Within DFT (LDA), the (100) surface of YIrZn (space group Cmcm) (4.1 Å thin film) (remark: doubtful) is found to have a work function Φ of 2.92 eV. Within optB86b-vdW, the (112̄0) surface of SrIrZnSn (space group R3m) (8.8 Å thin film) is found to have a work function Φ of 3.88 eV. Within r²SCAN+rVV10, the (100) surface of SrIrCoB₂ (space group I4̄m2) (7.5 Å thin film) is found to have a work function Φ of 4.06 eV. Within DFT (r2SCAN), the (110) surface of TaCoAl₂ (space group P4/mmm) (6.0 Å thin film) is found to have a work function Φ of 4.51 eV. The (010) surface of beta-RbCO₂ (16.9 Å thin film) was studied in TASK, where its work function Φ equals 3.49 eV. Within DFT (LDA), a sheet of HfZrS2Te2 (space group P2/m) (1 layer) is found to have a work function Φ of 5.32 eV. Within r²SCAN+rVV10, the (100) surface of Ca₂BeN₂ (space group I4/mmm) (7.0 Å thin film) is found to have a work function Φ of 2.72 eV. Within vdW-DF2, the (112̄0) surface of Zr₄C₂SbS (space group P6̄m2) (5.1 Å thin film) is found to have a work function Φ of 3.59 eV. The (100) surface of HfSe (space group I41md) (8.8 Å film) was studied in r²SCAN+rVV10, where its work function Φ equals 4.21 eV. Within DFT (r2SCAN), the (100) surface of In₃BiTe₄ (space group I4/mmm) (9.4 Å thin film) is found to have a work function Φ of 4.36 eV. The (100) surface of NpNi₂Ge₂ (space group I4/mmm) (6.0 Å thin film) was studied in SOGGA (remark: not the ground state), where its work function Φ equals 3.95 eV. The (110) surface of Cs₂NbBr₂I₄ (space group C2/m) (13.6 Å thin film) was studied in TM, where its work function Φ equals 3.73 eV. A (010) film of Co5NiGa6 (about 12 Å thick ({110} on the underlying cubic axes)) was studied in DFT-PBEsol, where its work function Φ equals 4.88 eV. Within HSEsol, the (110) surface of Y₃Ru₂Zn (space group P4/mmm) (4.8 Å thin film) is found to have a work function Φ of 3.19 eV. The (110) surface of Pd₄AgO₈ (space group C2/m) (10.4 Å thin film) was studied in DFT-PBEsol, where its work function Φ equals 6.46 eV. Within TASK, a (112̄0)-oriented slab of CaNbB₄ (around 8 Å in thickness) is found to have a work function Φ of 3.08 eV. The (110) surface of MgScCu2 (space group Fm-3m) (8.9 Å film) was studied in r²SCAN+D3(BJ), where its work function Φ equals 3.64 eV. Within vdW-DF3-opt2, the (001) surface of SrPdIn (space group Pnma) (16.9 Å film) is found to have a work function Φ of 2.91 eV. Within DFT-PBEsol, a (110) film of GdCu (about 12 Å thick, with Mg for the outermost Cu) is found to have a work function Φ of 3.85 eV. Within DFT (r2SCAN), the (100) surface of Ti3Ru4Al (space group I4/mmm) (4.3 Å film) is found to have a work function Φ of 4.53 eV. Within vdW-DF-C09, the (001) surface of MnPd₄ (space group I4/m) (3.9 Å thin film) (remark: not the ground state; doubtful) is found to have a work function Φ of 4.95 eV. Within GAM, the (100) surface of LaInO (space group P4/nmm) (8.1 Å film) is found to have a work function Φ of 2.88 eV. The (101) surface of La₄PdNi (space group P4/mcc) (7.1 Å thin film) was studied in DFT-PBEsol, where its work function Φ equals 2.92 eV. The (110) surface of CaNbRh₂ (space group P4/mmm) (6.7 Å thin film) was studied in rev-vdW-DF2, where its work function Φ equals 3.82 eV.